DFT results

| Crystal | Symmetry | Case | Method | Remark | E_form [eV] |
|---|---|---|---|---|---|
| Co12 Nb1 Ta1 Ti2 | P4/mmm, no. 123 | neutral Ti vacancy defect, relative to the pure elements, supercell of 32 atoms | r²SCAN+rVV10 | doubtful: the cells may be in different spin or electronic states, so their differences needn't come from the stated change | 1.83 |
| Pb1 Se2 Sn1 | - | neutral Pb on the Sn site in a sheet, relative to the pure elements, supercell of 36 atoms | LDA | doubtful: it includes the strain energy of another functional's geometry | -0.10 |
| Au1 Cu1 In1 Sn3 | P3m1, no. 156 | neutral Au vacancy defect (next to 1 Au, 1 In and 6 Sn), relative to the pure elements, supercell of 36 atoms | vdW-DF-C09 | doubtful: it includes the strain energy of another functional's geometry | 0.45 |
| TiNbZn2 | P4/mmm | neutral N interstitial, 32-atom cell, from the pure elements | PET-MAD-S 1.6 (machine-learned potential) | - | -1.77 |